First-principles data

We ran ωB97X-D3(BJ) on gaseous n-C3F7 (name: heptafluoropropyl radical) and found that its least positive Hirshfeld charge on one F atom is -0.06 e, its most positive Hirshfeld charge on one F atom is -0.04 e, its least positive Hirshfeld charge on one C atom is 0.09 e, its most positive Hirshfeld charge on one C atom is 0.19 e, its lowest Hirshfeld spin population on one F atom is 0.00 and its highest Hirshfeld spin population on one F atom is 0.12. When gaseous CF3COOH (name: trifluoroacetic acid) is calculated with ωB97X-D3(BJ), the least positive Hirshfeld charge on one F atom is -0.07 e, the most positive Hirshfeld charge on one F atom is -0.06 e, the least positive Hirshfeld charge on one C atom is 0.18 e, the most positive Hirshfeld charge on one C atom is 0.21 e, the Hirshfeld charge on the OH group is 0.06 e and the Hirshfeld charge on the O atom that bears no H is -0.25 e. When gaseous CF3CH=CF2 (name: 1,1,3,3,3-pentafluoropropene) is calculated with ωB97X-D3(BJ), the least positive Hirshfeld charge on one F atom is -0.07 e, the most positive Hirshfeld charge on one F atom is -0.04 e, the least positive Hirshfeld charge on one C atom that bears no H is 0.17 e, the most positive Hirshfeld charge on one C atom that bears no H is 0.21 e and the Hirshfeld charge on the CH group is -0.06 e. We ran ωB97X-D3(BJ) on gaseous CH2FCF2⁺ (singlet, cation of: 1,1,2-trifluoroethyl radical) and found that its least positive Hirshfeld charge on one F atom is -0.03 e, its most positive Hirshfeld charge on one F atom is 0.13 e, its Hirshfeld charge on the C atom that bears no H is 0.42 e and its Hirshfeld charge on the CH2 group is 0.35 e. We ran ωB97X-D3(BJ) on gaseous CF3CHFCF3⁺ (doublet, cation of: 1,1,1,2,3,3,3-heptafluoropropane) and found that its least positive Hirshfeld charge on one F atom is -0.03 e, its most positive Hirshfeld charge on one F atom is 0.07 e, its least positive Hirshfeld charge on one C atom that bears no H is 0.23 e, its most positive Hirshfeld charge on one C atom that bears no H is 0.35 e, its Hirshfeld charge on the CH group is 0.25 e and its lowest Hirshfeld spin population on one F atom is 0.00. When gaseous C6HF5⁺ (doublet, cation of: pentafluorobenzene) is calculated with ωB97X-D3(BJ), the least positive Hirshfeld charge on one F atom is 0.01 e, the most positive Hirshfeld charge on one F atom is 0.05 e, the least positive Hirshfeld charge on one C atom that bears no H is 0.08 e, the most positive Hirshfeld charge on one C atom that bears no H is 0.17 e, the Hirshfeld charge on the CH group is 0.09 e and the lowest Hirshfeld spin population on one F atom is -0.02. When gaseous c-C4F6⁻ (doublet, anion of: hexafluorocyclobutene) is calculated with ωB97X-D3(BJ), the least positive Hirshfeld charge on one F atom is -0.15 e, the most positive Hirshfeld charge on one F atom is -0.12 e, the least positive Hirshfeld charge on one C atom is -0.15 e, the most positive Hirshfeld charge on one C atom is 0.06 e, the lowest Hirshfeld spin population on one F atom is 0.00 and the highest Hirshfeld spin population on one F atom is 0.07. We ran ωB97X-D3(BJ) on gaseous n-C3F7OCF=CF2⁺ (doublet, cation of: perfluoro(propyl vinyl ether)) and found that its least positive Hirshfeld charge on one F atom is -0.06 e, its most positive Hirshfeld charge on one F atom is 0.06 e, its least positive Hirshfeld charge on one C atom is 0.14 e, its most positive Hirshfeld charge on one C atom is 0.30 e, its Hirshfeld charge on the O atom is -0.06 e and its lowest Hirshfeld spin population on one F atom is 0.00. When gaseous C2F5COF⁺ (doublet, cation of: pentafluoropropionyl fluoride) is calculated with ωB97X-D3(BJ), the least positive Hirshfeld charge on one F atom is -0.01 e, the most positive Hirshfeld charge on one F atom is 0.10 e, the least positive Hirshfeld charge on one C atom is 0.21 e, the most positive Hirshfeld charge on one C atom is 0.34 e, the Hirshfeld charge on the O atom is 0.02 e and the lowest Hirshfeld spin population on one F atom is 0.01.